Formula; System; Theory; Remark; Electron-impact total ionization cross section (TICS) at 200 eV [Å²]; Electron-impact total ionization cross section (TICS) at 500 eV [Å²]; Electron-impact total ionization cross section (TICS) at 1000 eV [Å²]
gaseous CH2FO; name: fluoromethoxy radical; binary-encounter-Bethe (BEB) theory on G0W0 levels//ωB97X-D3(BJ); not checked against measurements; 4.54; 2.90; 1.82